Computed values

When the reaction Ta(NH)Br2* + H* → Ta(NH)Br* + HBr* on N-terminated ε-TaN(10-11) is calculated with optB88-vdW//rev-vdW-DF2 (remark: this method puts whole depositions too far uphill), the reaction energy (each species adsorbed separately) is 2.61 eV.